1. alpha-aluminum(III) oxide (space group No. 167), La_Al–C_O, charge -1, spin 1/2, about C1 symmetry, nucleus: Al with 5 O at 1.88 to 2.06 Å and 1 C at 1.89 Å, 1.89 Å from the atom with the most spin: DD-PBE0 on HSE06 geometries ²⁷Al CQ -16.0 MHz, atomic spin population (Voronoi partitioning) 0.011 electrons
2. wurtzite aluminium nitride (space group No. 186), Hf_Al–Hf_Al, charge 0, spin 1, about Cs symmetry, nucleus: Al with 4 N at 1.88 to 1.91 Å, 3.04 Å from the atom with the most spin: DD-PBE0 on HSE06 geometries (remark: the ground state is unsure) ²⁷Al CQ 2.96 MHz, atomic spin population (Voronoi partitioning) 0.086 electrons